Simulation summary

- europium-doped Hf0.5Zr0.5O2 in the polar Pca2_1 phase, Eu on 6.25% of cation sites with compensating V_O on 1.56% of O sites, 0 GPa, Hf15Zr15Eu2O63 quasirandom supercell, single configuration: r²SCAN+rVV10 effective CN of Eu 6.4, mean bond length at Eu sites 2.307 Å, effective CN of Hf 6.7, mean bond length at Hf sites 2.132 Å, effective CN of Zr 6.6, mean bond length at Zr sites 2.141 Å
- Eu-doped tetragonal (P42/nmc) HfO2 with Eu on 6.25% of cation sites and compensating vacancies on 1.56% of O sites, 0 GPa, Hf30Eu2O63 quasirandom supercell, single configuration: r²SCAN+rVV10 (remark: the tetragonal cell is distorted, and is tetragonal only on average) effective CN of Eu 7.8, mean bond length at Eu sites 2.366 Å, effective CN of Hf 6.6, mean bond length at Hf sites 2.134 Å, effective CN of O 3.4, mean bond length at O sites 2.145 Å